First-principles data

r²SCAN predicts that monoclinic Ti2PdAu6 in No. 12 has a Ti 3d orbital occupancy per atom of 2.8, an occupied Ti 3d band centre relative to EF of -2.16 eV, a Pd 4d orbital occupancy per atom of 9.4, an occupied Pd 4d band centre relative to EF of -3.19 eV, an Au 5d orbital occupancy per atom of 9.7 and an occupied Au 5d band centre relative to EF of -4.92 eV.